Computed values

Within r²SCAN, an O atom (bonded to 1 In, 1 Ga and 1 Zn; 2.69 Å from the defect) at an O vacancy (charge 0; the missing O was bonded to 1 In, 1 Ga and 1 Zn; nearest metals In at 1.4 Å, Ga at 1.4 Å, Zn at 2.6 Å, Zn at 3.4 Å and Zn at 3.5 Å) in low-density a-InGaZnO4 (ρ = 5.24 g/cm³) (remark: not checked against measurements; a learned potential made the glass; with the core hole its sign may differ) is found to have an initial-state ΔBE(O 1s) vs. the O mean in the defect-free film of -0.11 eV and a change in the atom's initial-state O 1s binding energy on introducing the defect of 0.17 eV.